Simulation summary

bare Al(111), C atom (in C6H18N3Sn; bonded to 3 H and N; one of 6 alike) of reacted Sn(NMe2)4 (split into C6H18N3Sn (on Al) and C2H6N (on Al)), coverage 0.91 per nm² / PBEsol ΔSCF on r2SCAN+rVV10 geometries (remark: not checked against measurements; other products may be lower) / C 1s BE shift vs. C bonded to 3 H and N in Sn(NMe2)4(g) (WF of adsorbate-free surface added) -1.44 eV
a-InGaZnO$_{4}$ with OH coverage of 6.9 nm⁻², C atom (bonded to 3 H and N; one of 8 alike) of intact adsorbed Ti(NMe2)4, coverage 0.86 per nm² / r2SCAN ΔSCF on r2SCAN+rVV10 geometries (remark: not checked against measurements; one small patch, and a learned potential made the glass; the surface is metastable, as it has a lower form) / C 1s core-level shift vs. C bonded to 3 H and N in gas-phase Ti(NMe2)4, averaged over 8 such atoms -0.38 eV / initial-state part of the C 1s shift (relative to C bonded to 3 H and N in gaseous Ti(NMe2)4, a mean over 8 such atoms) 0.46 eV / final-state (screening) part of the C 1s shift (relative to C bonded to 3 H and N in gaseous Ti(NMe2)4, a mean over 8 such atoms) -0.84 eV
Si(100)-(2×1):F with F–Si–Si–F dimers, C atom (in C8H24N4Ta; bonded to 3 H and N; one of 8 alike) of reacted Ta(NMe2)5 (split into C8H24FN4Ta (with F from the slab, with no bond to the surface) and C2H6N (on Si)), coverage 0.85 per nm² / PBEsol ΔSCF on r2SCAN+rVV10 geometries (remark: not checked against measurements; other products may be lower) / C 1s core-level shift vs. C bonded to 3 H and N in gas-phase Ta(NMe2)5 0.35 eV
unpassivated germanium (100) in the p(2×2) tilted-dimer structure, C atom (in C3H8N; bonded to 3 H and N) of the adsorbed product of the step Hf(NEtMe)4 → Hf(NEtMe)3* + NEtMe*, coverage 0.78 per nm² / r2SCAN ΔSCF on r2SCAN+rVV10 geometries (remark: not checked against measurements; the product may have lower forms) / carbon 1s core-electron binding-energy shift relative to C bonded to 3 H and N in gaseous Hf(NEtMe)4, averaged over 4 such atoms -0.62 eV / ΔE$_{IS}$(C 1s) relative to C bonded to 3 H and N in gaseous Hf(NEtMe)4, averaged over 4 such atoms 0.89 eV / screening contribution to the C 1s CLS relative to gas-phase TEMAHf (C bonded to 3 H and N, averaged over 4 such atoms) -1.51 eV
1 ML H(fcc)/Ru(0001), C atom (in a molecule with no bond to the surface; bonded to 3 H and C; one of 2 alike) of intact adsorbed Ru(EtCp)2, coverage 0.99 per nm² / RPBE ΔSCF on r2SCAN+rVV10 geometries (remark: not checked against measurements) / core-level C 1s binding-energy shift (relative to C bonded to 3 H and C in gaseous Ru(EtCp)2, after adding the adsorbate-free surface's work function) -1.12 eV
bare Mo(110), C atom (in CH3; bonded to 3 H, and to 3 Mo of the surface) of reacted ZnMe2 (split into CH3Zn (on Mo) and CH3 (on Mo)), coverage 0.89 per nm² / RPBE ΔSCF on r2SCAN+rVV10 geometries (remark: not checked against measurements; other products may be lower) / ΔBE C 1s + φ (ref. C bonded to 3 H and Zn in gaseous ZnMe2, φ of the adsorbate-free surface) -0.86 eV
pristine iridium (111) substrate, C atom (in C7H9; bonded to 3 C, and to Ir of the surface) of the adsorbed product of the step Ru(EtCp)2 → Ru(EtCp)* + EtCp*, coverage 0.98 per nm² / PBEsol ΔSCF on r2SCAN+rVV10 geometries (remark: not checked against measurements; the product may have lower forms) / core-level C 1s binding-energy shift (relative to C bonded to 3 C and Ru in gaseous Ru(EtCp)2, after adding the adsorbate-free surface's work function) 0.02 eV
fluorinated monoclinic HfO$_{2}$($\bar{1}$11) with a surface F density of 18.3 × 10¹⁴ cm⁻², C atom (bonded to H, 2 C and Mg; C-C 1.42 Å, C-Mg 2.31 Å; one of 5 alike) of intact adsorbed MgCp2, coverage 0.76 per nm² / PBEsol ΔSCF on r2SCAN+rVV10 geometries (remark: not checked against measurements; the surface is metastable, as it has a lower form; partly dissociated, with a bond stretched by over 18%; a bond of the surface opens) / ΔE$_{B}$(C 1s) relative to C bound to H, 2 C and Mg in the free Mg(C5H5)2 molecule 0.57 eV